Compound  Symmetry  Case  Functional  Energy of formation [eV]
In2TeSe2  I41md  neutral In vacancy, In-rich  r²SCAN+rVV10  3.14
Gd3CuO6  P-1  neutral O vacancy, site 2i at 0.49 0.74 0.98, O-rich  r2SCAN  2.10
SrCr2O4  Pmmn  neutral Sr vacancy, site 2a at 0.25 0.25 0.14, Sr-rich  r²SCAN+U  6.68
SnHfO4  Cmmm  neutral Sn vacancy, Sn-rich  r2SCAN  11.80
URuB4  Cmmm  neutral Ru vacancy, Ru-rich  r2SCAN  2.19
LaCu4GeP2  P4/nmm  neutral Ge vacancy, Ge-rich  r2SCAN  0.87
MgZnSe2  P-4m2  neutral Zn vacancy, Zn-rich  r²SCAN+rVV10  4.27
ZnAlON  Pmc21  neutral Zn vacancy, Zn-rich  r2SCAN  4.22
InRhCa  Pnma  neutral Rh vacancy, Rh-rich  r2SCAN  0.95
beta-manganese monoboride  -  neutral B vacancy, B-rich  r2SCAN  2.29
V3Ta2Si  P63/mmc  neutral vanadium vacancy, V-rich  r2SCAN  2.44
Sn2Ag2Ba  I4/mmm  neutral Sn vacancy, Sn-rich  r2SCAN  1.59
Cr3C  Pnma  neutral Cr vacancy, site 8d at 0.18 0.06 0.66, Cr-rich  r2SCAN  1.71
SrCuAs  P63/mmc  neutral As vacancy, As-rich  r2SCAN  4.30
AlIn3P4  P-43m  neutral P vacancy, P-rich  r2SCAN  3.34
silicon pyrophosphate  P63/m  neutral P vacancy, P-rich  r2SCAN  12.26
hafnium indium carbide MAX phase  P63/mmc  neutral C vacancy, C-rich  r2SCAN  3.89
VFeLaCaO6  Pc  neutral Fe vacancy, Fe-rich  r²SCAN+U  2.55
Al2SiS  I-42d  neutral Si vacancy, Si-rich  r2SCAN  2.21
CuLa3GeS7  P63  neutral La vacancy, La-rich  r2SCAN  9.43
rhombohedral lanthanum gallate  R-3c  neutral Ga vacancy, Ga-rich  r2SCAN  9.07
NiLaBN  P4/nmm  neutral Ni vacancy, Ni-rich  r2SCAN  1.41
Al3YN4  Cm  neutral Y vacancy, Y-rich  r2SCAN  6.15
nickel niobate  Pbcn  neutral Nb vacancy, Nb-rich  r²SCAN+U  14.12
PtMg2Sr  Cmcm  neutral Pt vacancy, Pt-rich  r2SCAN  2.75
scandium(III) selenide  Fddd  neutral Se vacancy, site 16e at 0.37 0.12 0.12, Se-rich  r2SCAN  3.55
RhAl2Ac3O9  P-3m1  neutral Al vacancy, Al-rich  r2SCAN  8.35
Sr2ZnGe2OS6  P-421m  neutral Zn vacancy, Zn-rich  r2SCAN  3.99
Ti4GeSi7  P-1  neutral Ge vacancy, Ge-rich  r2SCAN  0.46
Fr3Bi2Cl9  P-3m1  neutral Cl vacancy, site 6i at 0.17 0.83 0.66, Cl-rich  r²SCAN+rVV10  2.91
Mn3GeC  I4/mcm  neutral C vacancy, C-rich  r2SCAN  0.67
ReO3-type scandium trifluoride  -  neutral Sc vacancy, Sc-rich  r2SCAN  20.57